Relaxed structures from a DFT study of interstitial Pt in ScAl7N8 (Cm)

They can include metastable forms and reference structures, such as a clean host or a free molecule. Learned potentials proposed many of the starting structures, and made any amorphous part.

A periodic cell (Al28N32PtSc4, charge +4), relaxed in r2SCAN with forces of up to 0.21 eV/Å left:
65
Lattice="-5.0116 6.3218 5.4805 5.0116 6.3218 -5.4805 -5.0257 6.3218 -5.484" pbc="T T T"
Al 0.258 11.099 -8.19
N -0.458 9.482 -7.532
N -0.508 12.605 -7.355
Al -2.415 12.644 -7.331
Al -3.273 9.482 -7.145
Al -4.713 15.802 -5.556
N 1.897 6.418 -5.528
Al -0.057 6.477 -5.538
Sc -0.019 9.481 -5.531
N 2.1 9.482 -5.495
Al -0.055 12.487 -5.536
N -2.908 12.635 -5.488
N -2.749 15.801 -5.5
Sc -5.028 12.718 -5.436
Sc -5.029 18.889 -5.436
Al -5.088 9.481 -5.289
N -3.145 9.481 -5.348
Al -2.353 14.147 -4.556
N -5.62 7.922 -4.492
Al -2.489 7.908 -4.499
N -0.619 7.872 -4.485
Al 2.543 7.909 -4.548
N -5.62 11.039 -4.493
Al -2.489 11.054 -4.498
N -0.619 11.09 -4.486
N -5.445 14.45 -4.448
N -5.434 17.154 -4.446
Al -4.952 7.89 -2.753
Al -4.952 11.071 -2.754
N -2.86 4.74 -2.739
N 1.907 4.728 -2.729
Al -0.102 4.827 -2.678
N -3.056 7.919 -2.682
Al 0.054 7.912 -2.744
N 1.95 7.869 -2.746
N -3.057 11.043 -2.682
Al 0.053 11.051 -2.745
Al -4.758 14.185 -2.711
N -2.866 14.222 -2.739
N -5.615 9.481 -2.061
Al -7.482 9.481 -1.968
N -0.585 6.378 -1.886
Al -7.427 12.64 -1.851
N -0.587 12.584 -1.886
N -5.521 12.678 -1.875
Al -2.355 3.158 -1.793
N -0.356 3.158 -1.778
Al -2.455 6.363 -1.82
Al -2.392 9.482 -1.796
N -0.465 9.482 -1.79
Al -2.458 12.6 -1.819
Sc -5.294 9.478 -0.123
N -3.113 6.222 -0.049
N -7.919 12.648 -0.008
N -3.074 9.482 0.054
Al -2.468 4.732 0.933
Al -3.278 7.77 0.862
Al -7.365 11.134 0.922
Al -3.291 11.192 0.864
N -5.377 7.738 0.957
N -5.374 11.222 0.956
Pt -1.715 9.484 1.826
N -3.063 4.772 2.735
Al -5.11 7.812 2.801
N -3.105 7.915 2.751

A periodic cell (Al28N32PtSc4, charge +2), relaxed in r2SCAN with forces of up to 0.18 eV/Å left:
65
Lattice="-5.0116 6.3218 5.4805 5.0116 6.3218 -5.4805 -5.0257 6.3218 -5.484" pbc="T T T"
Al -0.071 11.062 -8.097
Al -2.423 12.701 -7.311
N -0.516 12.68 -7.314
Al -2.678 9.602 -7.174
N -0.829 9.589 -7.231
N 2.024 6.348 -5.499
Al 0.077 6.381 -5.463
N 2.136 9.471 -5.5
N -2.823 12.676 -5.489
N -2.97 6.275 -5.434
Al -5 9.495 -5.39
N -3.097 9.494 -5.36
Sc 0.051 9.477 -5.436
Sc -4.926 12.729 -5.439
Sc -5.036 18.876 -5.439
Al -2.469 7.874 -4.552
Al -2.103 14.157 -4.616
N -0.591 7.817 -4.497
N -5.59 7.946 -4.526
Al 2.582 7.918 -4.542
N -5.586 11.043 -4.532
Al -2.436 11.093 -4.55
N -0.568 11.152 -4.486
N -5.858 14.264 -4.467
N -5.645 17.155 -4.433
Pt -4.184 15.508 -3.93
N -2.774 14.294 -2.861
N -3.07 4.644 -2.757
Al -4.954 7.898 -2.788
N -3.078 7.854 -2.76
Al -4.973 11.119 -2.788
N -3.089 11.132 -2.774
Al 0.066 4.819 -2.678
N 1.936 4.82 -2.68
Al 0.023 7.895 -2.74
N 1.944 7.914 -2.736
Al 0.027 11.065 -2.737
Al -5.863 14.272 -2.604
N -5.506 9.503 -2.081
Al -2.604 9.499 -2.013
N -0.609 6.352 -1.879
Al -7.404 9.47 -1.895
N -0.658 9.483 -1.921
N -0.579 12.643 -1.911
Al -2.484 12.67 -1.883
Al -2.296 3.157 -1.79
N -0.397 3.186 -1.795
Al -2.478 6.319 -1.841
N -5.6 12.627 -1.784
Al -7.52 12.503 -1.743
Al -0.951 9.422 -0.123
N -2.882 9.507 -0.068
Sc -5.121 9.561 -0.077
Al -4.931 6.242 -0.014
N -3.031 6.24 -0.036
N -7.351 9.486 -0.029
Al -2.423 4.722 0.929
Al -2.884 7.842 0.936
Al -7.298 11.103 0.932
N -5.178 7.788 0.997
Al -2.625 11.103 0.993
N -5.427 11.244 1.035
N -3.076 4.709 2.745
Al -4.906 7.883 2.841
N -2.942 7.879 2.87

A periodic cell (Al28N32PtSc4, charge +2, atomic moments summing to 1.6 μB), relaxed in r2SCAN with forces of up to 0.19 eV/Å left:
65
Lattice="-5.0116 6.3218 5.4805 5.0116 6.3218 -5.4805 -5.0257 6.3218 -5.484" pbc="T T T"
Al 0.058 11.003 -8.136
N -0.622 9.431 -7.383
Al -2.507 9.46 -7.319
Al -2.45 12.615 -7.337
N -0.543 12.6 -7.311
Al -2.523 15.763 -7.342
N -2.961 6.326 -5.476
Sc 0.032 9.4 -5.46
N 2.128 9.409 -5.487
N -3.112 9.549 -5.517
Sc -5.006 12.611 -5.501
N -2.94 12.631 -5.518
Al -4.963 15.719 -5.474
N -3.044 15.737 -5.502
N 2.659 6.285 -5.45
Al -1.128 6.487 -5.309
Al -2.44 11.072 -4.612
Al -2.449 14.178 -4.588
Al 2.716 7.947 -4.496
N -5.421 8.02 -4.47
N -5.619 10.962 -4.51
N -0.566 11.109 -4.545
N -5.591 14.263 -4.494
N -0.888 7.969 -4.367
Al -2.795 8.076 -4.425
N -5.407 17.203 -4.446
N 1.961 4.719 -2.759
N 1.935 7.858 -2.778
Al -5.001 10.972 -2.775
N -3.032 11.027 -2.766
Al 0.062 11.004 -2.795
N -3.049 14.2 -2.756
N -3.065 4.69 -2.671
Al 0.043 4.759 -2.748
Al -4.998 7.882 -2.66
Al 0.006 7.874 -2.738
Al -4.978 14.222 -2.745
N -3.132 7.914 -2.607
N -0.613 6.304 -1.958
Al -2.271 12.647 -2.04
N -0.433 12.625 -2.041
N -0.51 3.145 -1.876
N -5.663 9.449 -1.927
Al -7.656 12.604 -1.941
Al -2.41 3.117 -1.832
Al -2.495 6.302 -1.825
Al -2.396 9.463 -1.804
N -0.496 9.47 -1.81
N -5.683 12.612 -1.837
Pt -4.144 12.038 -0.481
Al 0.012 3.197 -0.03
Al -4.971 6.29 0.008
N -3.025 6.285 0.014
Sc -5.002 9.471 -0.01
N -2.882 9.458 0.019
Sc -0.096 12.609 -0.018
Al -2.458 4.694 0.911
N -5.584 7.796 0.947
Al -2.436 7.86 0.925
Al -7.702 10.947 0.981
Al -2.245 10.899 1.032
N -5.736 11.166 0.985
N -3.069 4.68 2.71
Al -4.928 7.911 2.682
N -3.048 7.898 2.718

A periodic cell (Al28N32PtSc4), relaxed in r2SCAN with forces of up to 0.35 eV/Å left:
65
Lattice="-5.0116 6.3218 5.4805 5.0116 6.3218 -5.4805 -5.0257 6.3218 -5.484" pbc="T T T"
Al 0.139 11.073 -8.14
N -0.754 9.496 -7.502
Al -2.454 12.621 -7.348
N -0.539 12.638 -7.33
Al -2.637 9.382 -7.15
N 1.726 6.959 -5.813
Al -0.121 6.386 -5.5
Sc 0.002 9.412 -5.539
N 2.06 9.589 -5.512
Sc -4.989 12.615 -5.49
Al -0.002 12.629 -5.48
N -2.927 12.651 -5.528
Al -4.914 15.734 -5.517
N -3.009 15.794 -5.545
N -3.126 9.437 -5.391
Al -5.058 9.468 -5.447
Al 2.524 8.031 -4.568
Al -2.475 11.06 -4.606
N -0.595 11.101 -4.565
Al -2.449 14.233 -4.631
N -0.714 7.838 -4.477
Al -2.572 7.862 -4.497
N -5.641 7.967 -4.497
N -5.642 10.972 -4.51
N -5.633 14.287 -4.522
N -5.37 17.169 -4.421
N -3.109 11.095 -2.861
N -3.109 14.338 -2.881
Al 0.003 7.883 -2.761
N 1.918 7.878 -2.769
Al -5.007 11.061 -2.755
Al 0 11.068 -2.788
Al -5.011 14.227 -2.769
N -3.03 4.749 -2.69
Al 0.007 4.756 -2.748
Al -5.005 7.918 -2.735
N -3.11 7.922 -2.684
N 1.915 4.65 -2.555
N -5.644 9.488 -1.956
N -0.64 12.652 -2.018
Al -2.52 12.768 -2.028
N -0.611 6.332 -1.927
Al -7.524 9.479 -1.896
N -5.649 12.652 -1.879
N -0.528 3.138 -1.834
Al -2.428 3.165 -1.844
Al -2.489 6.34 -1.826
Al -2.437 9.512 -1.838
N -0.527 9.487 -1.841
Al -7.539 12.609 -1.824
Pt -3.053 11.322 -0.135
N -3.075 6.276 -0.005
Sc -5.036 9.533 0
N -8.089 12.642 -0.008
Sc -0.165 12.575 -0.022
N -2.89 9.27 0.082
Al -2.485 4.749 0.934
N -5.592 7.809 0.948
Al -7.575 11.075 0.934
Al -2.482 7.732 0.955
N -5.71 11.196 1.005
Al -2.006 10.28 1.567
N -3.112 4.74 2.729
Al -4.996 7.888 2.71
N -3.098 7.868 2.76

A periodic cell (Al28N32PtSc4, charge -2), relaxed in r2SCAN with forces of up to 0.35 eV/Å left:
65
Lattice="-5.0116 6.3218 5.4805 5.0116 6.3218 -5.4805 -5.0257 6.3218 -5.484" pbc="T T T"
N -1.101 13.963 -9.537
Al 0.085 11.062 -8.323
N -0.442 9.451 -7.638
Al -2.297 9.52 -7.496
Al -2.38 12.629 -7.305
N -0.469 12.547 -7.237
Pt -4.166 9.032 -5.997
Sc -0.071 9.496 -5.571
N -2.134 9.61 -5.58
Sc -4.978 6.597 -5.464
N 2.166 9.433 -5.471
Sc -4.976 12.401 -5.487
N -2.885 12.575 -5.467
Al -4.939 15.793 -5.474
N -2.99 15.782 -5.424
Al -2.421 7.951 -4.601
N -5.509 14.21 -4.628
Al -2.422 14.164 -4.555
N -5.52 17.335 -4.607
N -0.344 7.783 -4.457
Al -2.225 11.105 -4.528
Al 2.121 7.704 -4.387
N -0.304 11.181 -4.409
N -5.88 11.021 -4.283
Al 0.091 4.796 -2.854
Al -4.917 14.181 -2.853
N -3.061 4.751 -2.769
N 2.034 4.801 -2.828
N -3.047 11.027 -2.786
N -3.046 14.18 -2.768
N -3.042 7.891 -2.74
Al -4.974 11.024 -2.691
Al -4.985 7.847 -2.639
Al -0.023 7.875 -2.628
Al 0.06 11.073 -2.613
N 1.814 7.879 -2.508
N -0.623 3.219 -2.381
Al -2.41 3.148 -1.955
Al -2.479 6.289 -1.868
N -0.617 6.266 -1.923
N -5.588 9.453 -1.862
Al -2.484 12.627 -1.86
N -0.625 12.634 -1.918
N -5.507 12.659 -1.872
Al -7.499 9.457 -1.774
Al -2.446 9.47 -1.841
N -0.558 9.48 -1.805
Al -7.41 12.648 -1.829
Al -5.003 12.634 -0.061
N -3.105 12.558 -0.074
Al -4.909 6.313 0.021
N -3.012 6.339 -0.036
N -2.901 9.467 -0.014
N -7.84 12.635 -0.012
Sc -4.981 9.465 0.107
Al -1.023 2.961 0.599
N -5.568 7.729 0.95
Al -2.365 7.884 0.863
Al -7.436 11.083 0.922
Al -2.365 11.073 0.853
N -5.576 11.212 0.891
Al -2.704 4.822 1.038
Al -4.937 7.873 2.741
N -2.96 7.853 2.651
N -3.086 4.731 2.889

A periodic cell (Al28N32PtSc4, charge -2, atomic moments summing to 1.2 μB), relaxed in r2SCAN with forces of up to 0.46 eV/Å left:
65
Lattice="-5.0116 6.3218 5.4805 5.0116 6.3218 -5.4805 -5.0257 6.3218 -5.484" pbc="T T T"
Al 0.085 11.064 -8.336
N -0.446 9.457 -7.628
Al -2.305 9.457 -7.529
Al -2.382 12.607 -7.314
N -0.479 12.572 -7.294
Pt -4.229 9.453 -6.057
N -2.188 9.457 -5.55
Sc -0.103 9.457 -5.558
Sc -4.927 6.626 -5.494
Sc -4.926 12.286 -5.494
N -2.806 12.603 -5.479
Al -4.93 15.778 -5.478
N 2.14 9.457 -5.449
N -2.985 15.779 -5.432
Al -2.324 7.868 -4.573
Al -2.325 11.046 -4.572
N -5.484 14.197 -4.635
Al -2.416 14.176 -4.55
N -5.484 17.359 -4.635
N -0.338 7.745 -4.43
Al 2.174 7.723 -4.419
N -0.344 11.169 -4.431
N -6.034 7.751 -4.173
N -6.032 11.159 -4.174
N 2.08 4.78 -2.867
Al -4.928 14.17 -2.855
N -3.057 4.733 -2.766
Al 0.122 4.738 -2.752
N -3.047 7.884 -2.779
N -3.047 11.029 -2.776
N -3.057 14.182 -2.766
Al -4.98 7.864 -2.682
Al -4.98 11.049 -2.682
Al 0.012 7.847 -2.612
Al 0.012 11.067 -2.614
N 1.862 7.863 -2.548
N -0.636 3.136 -2.21
Al -2.465 3.135 -1.915
Al -2.486 6.279 -1.865
N -0.623 6.257 -1.913
N -5.593 9.457 -1.89
Al -2.438 9.456 -1.862
Al -2.486 12.636 -1.865
N -0.624 12.656 -1.913
Al -7.507 9.457 -1.781
N -0.556 9.457 -1.814
Al -7.394 12.629 -1.833
N -5.492 12.662 -1.813
N -3.085 6.356 -0.07
N -3.084 12.557 -0.07
Al -4.983 6.328 -0.003
N -2.871 9.456 -0.033
N -7.817 12.633 0.002
Al -4.982 12.585 -0.004
Sc -4.946 9.457 0.062
Al -1.024 3.133 0.644
Al -2.335 7.85 0.826
Al -2.335 11.063 0.826
Al -7.428 11.059 0.93
N -5.557 7.771 0.966
N -5.558 11.143 0.965
Al -2.833 4.869 1.059
N -2.932 7.812 2.614
Al -4.89 7.853 2.731
N -3.149 4.728 2.929

A periodic cell (Al28N32PtSc4, charge -4), relaxed in r2SCAN with forces of up to 0.20 eV/Å left:
65
Lattice="-5.0116 6.3218 5.4805 5.0116 6.3218 -5.4805 -5.0257 6.3218 -5.484" pbc="T T T"
Al -0.022 11.034 -8.22
N -0.62 9.499 -7.339
N -0.478 12.615 -7.304
Al -2.522 9.549 -7.229
Al -2.401 12.904 -7.126
N -1.867 14.511 -6.212
N 1.877 6.366 -5.509
N 2.127 9.509 -5.508
Pt -3.397 15.827 -5.496
Al -0.016 6.396 -5.423
N -2.831 6.452 -5.431
Al -5.009 9.513 -5.41
N -3.066 9.48 -5.388
Sc 0.069 9.492 -5.428
Al 0.004 12.624 -5.438
Sc -4.966 12.936 -5.44
Sc -4.899 18.677 -5.389
N -2.966 12.431 -5.34
N -5.562 7.906 -4.577
Al 2.594 7.876 -4.65
N -5.6 11.085 -4.574
Al -2.458 7.954 -4.485
Al -2.446 10.985 -4.46
Al -2.283 13.96 -4.489
N -0.602 7.88 -4.445
N -0.571 11.126 -4.45
N -5.997 14.266 -4.294
N -6.007 17.375 -4.322
N 1.892 7.909 -2.962
Al -4.991 7.883 -2.781
Al -4.951 11.183 -2.831
N -3.077 4.796 -2.657
N -3.118 7.896 -2.717
N -3.091 11.124 -2.708
Al 0.016 11.052 -2.668
N -3.074 14.217 -2.7
Al -5.037 14.278 -2.723
Al 0.032 4.831 -2.586
Al 0.019 7.978 -2.647
N 1.882 4.831 -2.53
N -5.419 9.581 -2.191
Al -7.32 9.41 -2.09
Al -2.444 3.191 -1.863
N -0.67 6.401 -1.862
N -0.811 9.536 -1.914
N -0.551 3.191 -1.77
Al -2.539 6.371 -1.774
Al -2.68 9.511 -1.825
Al -7.438 12.644 -1.77
Al -2.508 12.636 -1.785
N -0.623 12.6 -1.798
N -5.545 12.672 -1.801
Sc -5.374 9.431 -0.054
N -3.111 6.318 0.025
N -3.05 9.499 0.041
Al -0.686 9.49 0.121
Al -2.433 4.79 0.901
Al -7.336 11.247 1.031
Al -2.807 7.897 1.071
Al -2.803 11.136 1.065
N -5.423 11.253 1.104
N -5.362 7.705 1.216
N -3.053 4.78 2.71
Al -4.965 7.875 2.964
N -3.115 7.924 2.96

A periodic cell (Al28N32PtSc4, charge -4, atomic moments summing to 1 μB), relaxed in r2SCAN with forces of up to 0.29 eV/Å left:
65
Lattice="-5.0116 6.3218 5.4805 5.0116 6.3218 -5.4805 -5.0257 6.3218 -5.484" pbc="T T T"
Al -0.025 11.041 -8.208
N -0.623 9.499 -7.344
N -0.487 12.622 -7.276
Al -2.525 9.548 -7.233
Al -2.401 12.916 -7.121
N -1.911 14.547 -6.224
N 1.858 6.351 -5.495
N 2.133 9.503 -5.516
Pt -3.395 15.902 -5.508
N -2.811 6.443 -5.432
Al -0.038 6.384 -5.445
Al -5.009 9.496 -5.414
N -3.065 9.491 -5.392
Sc 0.075 9.495 -5.435
Al 0.011 12.614 -5.411
Sc -4.974 12.884 -5.435
Sc -4.871 18.659 -5.395
N -2.973 12.467 -5.326
N -5.569 7.901 -4.571
Al 2.587 7.866 -4.649
N -5.588 11.08 -4.586
N -0.614 7.875 -4.473
Al -2.468 7.96 -4.496
Al -2.437 11.003 -4.459
Al -2.307 14.032 -4.466
N -0.561 11.111 -4.42
N -5.948 14.295 -4.333
N -6.019 17.402 -4.303
N 1.87 7.903 -2.961
Al -4.999 7.883 -2.776
Al -4.943 11.175 -2.831
N -3.121 7.892 -2.725
Al -0.002 7.953 -2.704
N -3.079 11.11 -2.705
Al -5.011 14.286 -2.735
N -3.083 4.817 -2.62
Al 0.022 4.812 -2.594
Al 0.058 11.014 -2.616
N -3.067 14.184 -2.648
N 1.868 4.832 -2.528
N -5.42 9.579 -2.194
Al -7.335 9.433 -2.116
Al -2.442 3.176 -1.877
N -0.657 6.397 -1.87
N -0.807 9.474 -1.885
N -0.546 3.178 -1.772
Al -2.532 6.387 -1.767
Al -2.685 9.498 -1.822
Al -7.436 12.63 -1.785
Al -2.496 12.617 -1.766
N -0.612 12.585 -1.795
N -5.545 12.672 -1.824
N -3.096 6.334 0.022
Sc -5.386 9.424 -0.042
N -3.054 9.504 0.048
Al -0.683 9.548 0.132
Al -2.425 4.79 0.87
Al -2.776 7.903 1.064
Al -2.806 11.142 1.074
N -5.465 11.242 1.095
Al -7.363 11.252 1.088
N -5.372 7.7 1.209
N -3.026 4.804 2.646
N -3.103 7.921 2.946
Al -4.962 7.859 2.954

A periodic cell (Al28N32PtSc4, charge -1, atomic moments summing to 0.6 μB), relaxed in r2SCAN with forces of up to 0.40 eV/Å left:
65
Lattice="-5.0116 6.3218 5.4805 5.0116 6.3218 -5.4805 -5.0257 6.3218 -5.484" pbc="T T T"
Al 0.063 11.054 -8.324
N -0.469 9.445 -7.608
Al -2.318 9.49 -7.53
Al 2.513 9.446 -7.411
Al -2.409 12.602 -7.312
N -0.503 12.554 -7.272
Al -2.513 15.767 -7.275
Pt -4.216 9.218 -6.096
Sc -4.967 6.572 -5.476
N 2.127 9.426 -5.46
N -2.247 9.509 -5.51
Sc -0.123 9.458 -5.548
Sc -4.985 12.399 -5.488
N -2.889 12.56 -5.476
Al -4.962 15.781 -5.485
N -3.02 15.766 -5.446
Al -2.368 7.871 -4.565
N -5.532 14.208 -4.62
Al -2.455 14.161 -4.568
N -5.526 17.339 -4.618
Al -2.271 11.082 -4.524
N -0.373 7.735 -4.448
Al 2.127 7.691 -4.411
N -0.353 11.17 -4.428
N -5.92 11.045 -4.284
N -6.078 7.689 -4.152
N 2.03 4.778 -2.853
N -3.079 4.724 -2.773
Al 0.078 4.739 -2.801
N -3.067 7.87 -2.767
N -3.07 11.017 -2.786
Al -4.948 14.165 -2.843
N -3.077 14.167 -2.777
Al -5.005 7.841 -2.675
Al -4.996 11.024 -2.701
Al -0.02 7.843 -2.627
Al 0.028 11.061 -2.622
N 1.826 7.853 -2.542
N -0.652 3.149 -2.181
N -0.635 6.241 -1.92
Al -2.502 6.267 -1.869
N -5.617 9.442 -1.906
Al -2.459 9.45 -1.861
N -5.528 12.641 -1.85
Al -2.509 12.618 -1.866
N -0.638 12.64 -1.915
N -0.571 9.457 -1.823
Al -7.427 12.63 -1.838
N -3.062 6.336 -0.052
N -3.123 12.541 -0.08
Al -4.961 6.314 0
Sc -4.983 9.448 0.038
N -2.907 9.452 -0.033
N -7.856 12.629 -0.011
Al -5.021 12.574 -0.032
Al -1.037 3.019 0.571
Al -2.386 7.866 0.843
Al -2.38 11.056 0.831
N -5.597 7.753 0.943
Al -7.466 11.05 0.916
N -5.599 11.132 0.938
Al -2.756 4.83 1.032
N -2.987 7.831 2.637
Al -4.957 7.84 2.699
N -3.121 4.724 2.882

A periodic cell (Al28N32PtSc4, charge +1, atomic moments summing to 0.8 μB), relaxed in r2SCAN with forces of up to 0.18 eV/Å left:
65
Lattice="-5.0116 6.3218 5.4805 5.0116 6.3218 -5.4805 -5.0257 6.3218 -5.484" pbc="T T T"
Al 0.014 11.027 -8.232
N -0.63 9.501 -7.361
Al -2.51 9.494 -7.266
N -0.504 12.638 -7.316
Al -2.409 12.653 -7.294
N 1.946 6.398 -5.485
N 2.093 9.496 -5.475
N -2.847 12.603 -5.482
Sc -5.009 18.91 -5.453
N -2.918 6.288 -5.45
Al 0.04 6.387 -5.442
Al -4.992 9.497 -5.44
N -3.048 9.467 -5.433
Sc 0.026 9.483 -5.444
Sc -4.965 12.765 -5.43
Pt -4.043 15.34 -4.715
Al -2.445 11.044 -4.555
N -0.593 7.83 -4.465
Al -2.464 7.879 -4.543
Al 2.567 7.938 -4.537
N -5.597 7.975 -4.528
N -5.583 11.031 -4.533
N -0.573 11.145 -4.48
Al -2.143 14.019 -4.522
N -5.876 14.32 -4.373
N -5.832 17.356 -4.445
Al -4.974 7.875 -2.779
N -3.096 7.862 -2.759
Al -4.98 11.091 -2.781
N -3.102 11.107 -2.773
N -3.055 14.25 -2.756
N -3.049 4.748 -2.732
Al 0.018 7.914 -2.703
N 1.953 7.914 -2.704
Al 0.016 11.076 -2.72
Al 0.05 4.791 -2.623
N 1.923 4.768 -2.625
Al -5.087 14.238 -2.648
N -5.502 9.486 -2.038
Al -2.645 9.484 -1.99
N -0.609 6.364 -1.861
Al -7.389 9.489 -1.895
N -0.706 9.504 -1.896
N -0.644 12.634 -1.9
Al -2.424 3.193 -1.812
N -0.526 3.168 -1.806
Al -2.489 6.33 -1.818
Al -7.458 12.611 -1.785
N -5.548 12.628 -1.795
Al -2.518 12.629 -1.825
Al -1.061 9.551 -0.061
Al -4.929 6.247 -0.008
N -3.033 6.281 0.007
N -7.295 9.533 0.003
Sc -5.13 9.515 -0.014
N -2.943 9.511 -0.033
Al -2.433 4.736 0.939
N -5.317 7.743 1.038
Al -2.738 7.84 1.029
Al -7.283 11.153 0.999
Al -2.708 11.177 1.029
N -5.393 11.238 1.069
N -3.066 4.735 2.771
Al -4.948 7.881 2.856
N -3.081 7.878 2.88

A periodic cell (Al28N32PtSc4, charge +3, atomic moments summing to 0.8 μB), relaxed in r2SCAN with forces of up to 0.31 eV/Å left:
65
Lattice="-5.0116 6.3218 5.4805 5.0116 6.3218 -5.4805 -5.0257 6.3218 -5.484" pbc="T T T"
Al 0.082 11.063 -8.235
N -0.667 9.417 -7.528
N -0.554 12.62 -7.404
Al -2.446 12.694 -7.346
Al -2.717 9.559 -7.182
Al -0.172 12.501 -5.558
Al -4.699 15.815 -5.603
N -2.959 6.342 -5.498
Al 0.017 6.39 -5.479
N 1.961 6.387 -5.498
Sc -0.013 9.465 -5.533
N 2.059 9.491 -5.498
Sc -4.956 12.637 -5.519
N -2.822 12.635 -5.492
N -2.766 15.861 -5.53
Al -5.03 9.497 -5.414
N -3.09 9.496 -5.397
Sc -5.036 18.906 -5.45
Al 2.549 7.945 -4.556
Al -2.482 7.901 -4.525
N -0.601 7.852 -4.511
N -5.608 7.965 -4.533
N -5.619 11.015 -4.513
Al -2.473 11.055 -4.49
N -0.614 11.075 -4.489
Al -2.466 14.21 -4.541
N -4.963 14.365 -4.506
N -5.661 17.135 -4.525
N -3.056 4.724 -2.763
Al -4.96 7.918 -2.781
Al 0.024 7.904 -2.754
N 1.934 7.912 -2.751
Al -4.958 11.065 -2.771
Al 0.063 11.069 -2.756
Al -0.016 4.818 -2.709
N 1.877 4.821 -2.687
N -3.071 7.917 -2.722
N -3.055 11.056 -2.69
Al -4.738 14.146 -2.691
N -2.864 14.235 -2.678
Al -7.465 9.508 -1.966
N -5.605 9.487 -2.044
N -0.654 6.367 -1.926
N -0.563 12.616 -1.903
Al -2.386 3.2 -1.803
N -0.483 3.21 -1.803
Al -2.525 6.334 -1.847
Al -2.412 9.467 -1.828
N -0.486 9.492 -1.816
Al -7.427 12.633 -1.839
Al -2.435 12.613 -1.819
N -5.507 12.655 -1.841
N -3.19 6.206 -0.073
Sc -5.268 9.566 -0.081
N -3.069 9.453 0.011
Al -3.436 7.73 0.848
Al -2.477 4.742 0.911
Al -7.41 11.155 0.94
Al -2.725 11.183 0.922
N -5.404 7.775 0.962
N -5.532 11.238 0.995
Pt -1.703 9.149 1.641
N -3.054 4.782 2.721
Al -5.106 7.906 2.836
N -3.103 7.899 2.761

A periodic cell (Al28N32PtSc4, charge +2), relaxed in r2SCAN with forces of up to 0.40 eV/Å left:
65
Lattice="-5.0116 6.3218 5.4805 5.0116 6.3218 -5.4805 -5.0257 6.3218 -5.484" pbc="T T T"
Al -0.036 10.968 -8.179
N -0.689 9.422 -7.392
Al -2.554 9.471 -7.315
Al -2.396 12.609 -7.269
N -0.501 12.587 -7.28
N -3.238 9.622 -5.561
N -3.104 6.365 -5.473
Sc 0.146 9.528 -5.541
N 2.311 9.525 -5.498
N -2.955 12.644 -5.482
Al -4.982 15.758 -5.464
N -3.04 15.785 -5.459
Al -0.002 12.634 -5.418
Al -3.462 8.095 -4.635
Al -2.488 11.056 -4.574
N 0.33 7.84 -4.538
Al 2.345 7.904 -4.527
N -5.402 8.03 -4.501
N -5.618 11.082 -4.473
N -0.595 11.111 -4.508
Al -2.469 14.195 -4.548
N -5.61 14.283 -4.513
N -5.556 17.211 -4.47
Pt -1.691 6.748 -3.879
Al 0.079 4.761 -2.756
N 1.955 4.767 -2.756
N -3.055 11.018 -2.758
Al 0.059 11.066 -2.763
N -3.129 7.919 -2.708
Al 0.278 7.993 -2.695
Al -4.949 11.065 -2.747
Al -5.005 14.222 -2.746
N -3.091 14.201 -2.742
N -3.181 4.611 -2.649
Al -5.135 7.902 -2.645
N 2.162 7.904 -2.612
N -0.662 6.4 -2.053
Al -2.441 12.609 -1.961
N -0.581 12.646 -2.034
Al -2.427 3.103 -1.875
N -0.539 3.188 -1.941
N -5.582 9.523 -1.893
Al -2.701 6.228 -1.764
Al -7.454 9.532 -1.793
Al -2.415 9.484 -1.83
N -0.488 9.481 -1.824
N -5.512 12.637 -1.808
Al -7.442 12.665 -1.809
Al -0.263 3.289 -0.056
Sc 0.001 6.348 -0.062
N -2.751 12.548 -0.064
Sc -0.291 12.58 -0.05
Al -4.701 12.656 -0.108
N -2.963 9.459 -0.009
Sc -5.041 9.554 0.045
N -3.072 6.312 0.056
Al -2.47 7.901 0.944
Al -2.398 10.965 0.947
Al -2.444 4.778 0.996
N -5.599 7.837 0.952
Al -7.715 11.011 0.985
N -5.65 11.334 0.959
Al -4.949 7.887 2.703
N -3.063 7.885 2.75
N -3.05 4.756 2.792

A periodic cell (Al28N32PtSc4, charge +2, atomic moments summing to 1.7 μB), relaxed in r2SCAN with forces of up to 0.10 eV/Å left:
65
Lattice="-5.0116 6.3218 5.4805 5.0116 6.3218 -5.4805 -5.0257 6.3218 -5.484" pbc="T T T"
Al 0.014 11.002 -8.184
N -0.659 9.451 -7.392
Al -2.545 9.485 -7.326
Al -2.398 12.597 -7.263
N -0.511 12.589 -7.278
N -3.231 9.616 -5.557
N -3.144 6.349 -5.49
Sc 0.033 9.451 -5.49
N 2.171 9.502 -5.497
N -2.957 12.644 -5.476
N -3.039 15.789 -5.463
Al -4.979 15.767 -5.449
Al -3.507 8.089 -4.616
Al -2.49 11.065 -4.567
Al -2.466 14.201 -4.55
N 0.284 7.724 -4.472
Al 2.423 7.899 -4.524
N -5.451 8.037 -4.511
N -5.653 11.044 -4.478
N -0.597 11.102 -4.51
N -5.609 14.292 -4.499
N -5.562 17.215 -4.458
Pt -1.59 6.935 -4.027
Al 0.056 4.77 -2.762
N 1.944 4.768 -2.75
N -3.068 11.027 -2.758
Al -4.97 11.059 -2.752
Al 0.056 11.064 -2.762
N -3.105 4.703 -2.705
N -3.192 7.934 -2.679
Al -5 14.232 -2.74
N -3.091 14.223 -2.744
Al -5.163 7.912 -2.633
N 2.182 7.903 -2.617
Al 0.303 7.959 -2.622
N -0.628 6.388 -1.995
Al -2.444 12.624 -1.97
N -0.59 12.642 -2.044
Al -2.458 3.139 -1.871
N -0.563 3.189 -1.923
N -5.603 9.537 -1.894
Al -2.612 6.295 -1.773
Al -7.46 9.543 -1.795
Al -2.425 9.484 -1.831
N -0.487 9.477 -1.823
N -5.517 12.641 -1.81
Al -7.463 12.665 -1.816
Al -0.211 3.298 -0.074
Al -4.672 12.572 -0.12
N -2.742 12.551 -0.065
Sc -0.293 12.564 -0.063
N -3.06 6.318 0.045
Sc 0.002 6.336 -0.014
Sc -5.007 9.498 0.027
N -2.94 9.46 -0.007
Al -5 6.298 0.051
Al -7.614 11.025 0.938
N -5.611 11.251 0.935
Al -2.484 4.759 0.977
N -5.6 7.813 0.958
Al -2.463 7.901 0.95
Al -2.396 10.96 0.963
Al -4.96 7.892 2.708
N -3.06 4.759 2.782
N -3.065 7.897 2.756
